Computed values

| Compound | Space group | Case | Functional | Remark | Result |
|---|---|---|---|---|---|
| KBaSrO₆I | R3, no. 146 | - | r2SCAN | doubtful | directional harmonic mean hole mass ⟨1/mh*⟩⁻¹ 3.409 mₑ |
| 2H-copper(I) aluminate | - | (101̄0) biaxial strain, ε = +1.6% | HSEsol | - | calculated band gap 3.39 eV |
| ordered Mg₀.₅Zn₀.₅Se | I4̄2d, no. 122 | - | PET-OMat-S (machine-learned potential) | - | GH 21.14 GPa; E_Hill 55.57 GPa; second-order elastic constant C11 68.17 GPa; second-order elastic constant C12 41.05 GPa; second-order elastic constant C13 41.17 GPa; second-order elastic constant C33 66.62 GPa |
| HfSi₃CGe₃ | Pmm2, no. 25 | - | LAK | - | calculated band gap 0.17 eV |
| hexagonal close-packed ruthenium metal | - | [0001] axis strained uniaxially by +3% | PBEsol | doubtful | elastic strain energy 21.74 meV/atom |
| Sc3HgGa2 | P4/mmm | - | HSEsol | - | calculated band gap 0.00 eV |
| Be₃Cd₃Se₂Te₄ | P3m1, no. 156 | - | PET-MAD-S 1.6 (machine-learned potential) | - | min. optical phonon freq. at Γ (imag. as negative) 18.63 1/cm |
| AgAlSnTe₃S | P1, no. 1 | - | MACE-MPA-0+D3(BJ) (machine-learned potential) | - | incompressibility 30 GPa |